Computed values

| Formula | Symmetry | System | Theory | E_form [eV] |
|---|---|---|---|---|
| ScInAl₂N₄ | #10 | neutral antisite indium on the aluminum sublattice (InAl) (site 1 of 2), 32-atom host supercell, chemical potentials taken from the elemental phases | PBEsol | 3.7 |
| MoSiC₂ | #156 | neutral silicon-site vacancy (VSi) (site 2 of 2), 32-atom host supercell, chemical potentials taken from the elemental phases | PBEsol | 6.5 |